Simulation summary

Within a mean-field microkinetic model on optB88-vdW//rev-vdW-DF2 (worse than guessing on published processes), thermal ALD of HfSi on Si-terminated HfSi(210) (axes b < c < a) from HfCp2Cl2, then SiHCl3, then H2 (doses: 10 Pa for 2 s then 100 Pa for 10 s then 100 Pa for 10 s, with 5 s purges) (remark: this model missed its lab check; the model has no sink for the precursor's carbon, so any that stays limits growth; some by-products' volatility is assumed; no growth of HfSi, with solid HfCl3 favoured; that may be false, as this functional puts deposition too far uphill) is found to have a net Hf growth per cycle (100 °C) of 0.00 atoms/nm² and a net Si growth per cycle (100 °C) of 0.00 atoms/nm².